First-principles data

crystal  symmetry  case  theory  remark  result
Ca₃Se₂S  #6  -  HSE06  -  calculated direct gap E_g,dir 3.384 eV
YRh₂B₂C  #139  at 10 gigapascals  HSE06  -  density of states N(E) averaged over approximately E_F ± 0.2 eV 0.211 states/eV per atom
Mn₂Co₂Al₇  #12  -  r2SCAN  -  V/N 13.6 A^3/atom
La₂FeIr₄Si₃  #115  -  PBEsol  not the ground state  magnetic moment 0.22 μ_B/atom
BaAl₂GeO₆  #148  -  LDA  -  reciprocal of the direction-averaged inverse hole effective mass 1.862 m₀
Sc₂SbSe  #59  -  LDA  -  calculated E_g 0.00 eV
Y₄Zn₃Ga  #166  at 2 gigapascals  r2SCAN  -  volume change -2.786 %
BeRuSi  I4mm  -  WC  -  calculated E_g 0.00 eV
CoAuAg₄Sn₆  #164  in the CoAuCu₄Sn₆ lattice  SG4  -  density of states N(E) averaged over approximately E_F ± 0.4 eV 0.402 states/eV per atom
Mo₃Al₄  #139  -  PBEsol+DMFT  -  calculated E_g 0.00 eV
Cu₂HgSnSSe₃  #8  -1.5% uniaxial deformation along [001]  PBEsol  -  strain energy 1.044 meV per atom; uniaxial stress σ (positive in tension) -0.906 GPa
B19 VPt  -  +3.6% uniaxial deformation along [100]  r2SCAN+rVV10  -  calculated E_g 0.00 eV
Ti₇Si₄  #166  -  EV93  -  density of states N(E) averaged over approximately E_F ± 0.4 eV 0.949 states/eV per atom
Hf₅Ga₃  #193  -  LDA  -  density of states N(E) averaged over approximately E_F ± 0.4 eV 0.766 states/eV per atom
BaZnPb₂  #139  -  PBEsol  -  density of states N(E) averaged over approximately E_F ± 0.2 eV 0.470 states/eV per atom; Voigt–Reuss–Hill shear modulus 18.28 GPa; isotropic Young's modulus in the Voigt–Reuss–Hill (VRH) scheme 47.43 GPa; second-order elastic constant C11 59.95 GPa; second-order elastic constant C12 26.99 GPa; second-order elastic constant C13 30.92 GPa
Mo₃Pt₅  #65  -  vdW-DF-cx  -  density of states N(E) averaged over approximately E_F ± 0.2 eV 1.104 states/eV per atom